Computed values

Co4 Fe3 Mn1 in Im3̄m | r²SCAN | relative change in magnetic moment per unit volumetric strain, (dM/M)/(dV/V) 0.31 | bulk modulus under hydrostatic loading 201 GPa
Ca1 Cu1 Fe1 La1 O6 in Pc | r2SCAN+U | relative change in magnetic moment per unit volumetric strain, (dM/M)/(dV/V) 0.46 | bulk modulus under hydrostatic loading 164 GPa
Mn1 Ni1 Pd6 in P4/mmm | r²SCAN | relative change in magnetic moment per unit volumetric strain, (dM/M)/(dV/V) 0.24 | bulk modulus under hydrostatic loading 172 GPa
NiPt4Au in P4/mmm | r²SCAN | relative change in magnetic moment per unit volumetric strain, (dM/M)/(dV/V) 0.48 | bulk modulus under hydrostatic loading 234 GPa
Co1 Pt9 Zr2 in P4/mmm | r²SCAN | relative change in magnetic moment per unit volumetric strain, (dM/M)/(dV/V) 0.43 | bulk modulus under hydrostatic loading 238 GPa
cubic Laves phase GdPt₂ | r²SCAN | relative change in magnetic moment per unit volumetric strain, (dM/M)/(dV/V) 0.10 | bulk modulus under hydrostatic loading 174 GPa
Al1 Mn2 Pt9 in P4/mmm | r²SCAN | relative change in magnetic moment per unit volumetric strain, (dM/M)/(dV/V) 0.48 | bulk modulus under hydrostatic loading 233 GPa
B3 Co7 in P6₃mc | r²SCAN | relative change in magnetic moment per unit volumetric strain, (dM/M)/(dV/V) 0.88 | bulk modulus under hydrostatic loading 249 GPa
pyrochlore gadolinium iridate | r²SCAN | relative change in magnetic moment per unit volumetric strain, (dM/M)/(dV/V) 0.02 | bulk modulus under hydrostatic loading 215 GPa
Al3 Co1 Lu2 in P6₃/mmc | r²SCAN | relative change in magnetic moment per unit volumetric strain, (dM/M)/(dV/V) 3.57 | bulk modulus under hydrostatic loading 96.2 GPa
EuMgGe in Pnma | r²SCAN | relative change in magnetic moment per unit volumetric strain, (dM/M)/(dV/V) -0.01 | bulk modulus under hydrostatic loading 47.5 GPa
Eu1 Ga1 Sn1 in P6₃/mmc | r²SCAN | relative change in magnetic moment per unit volumetric strain, (dM/M)/(dV/V) 0.03 | bulk modulus under hydrostatic loading 43.7 GPa